{"compound": "Mn8Ge", "space_group": "I4/mmm", "method": "DFT-LDA", "remark": "doubtful: it includes the strain energy of another functional's geometry", "formation enthalpy [eV per atom]": -0.05}
{"compound": "InZn2Sb2", "space_group": "I4/mmm", "method": "r2SCAN+SOC", "formation enthalpy [eV per atom]": 0.03}